Computed values

When a vacant In site near the interface of Al2O3 with In-terminated InP(001) (d = 0.2 Å from interface 1 on the InP side, upper InP (001) face with cation termination contacting Al2O3, 3×O + 2×P coordination) is calculated with TASK (remark: one site in one model; one charge is only metastable; the defect moves or rebonds away from this site; includes a wider rearrangement of the stack; the same calculation in HSE06 missed its lab check), the energy of the +2/+1 transition level relative to the valence-band edge of InP is -0.13 eV and the energy of the +1/0 transition level relative to the valence-band edge of InP is 3.07 eV.